With ωB97X-D3(BJ), we obtain for gaseous SnH2Me⁺ (singlet, cation of: dihydrido(methyl)tin) a zero-point energy of 1.337 eV, a smallest harmonic wavenumber of 24 1/cm and a harmonic wavenumber of the highest-frequency mode of 3205 1/cm.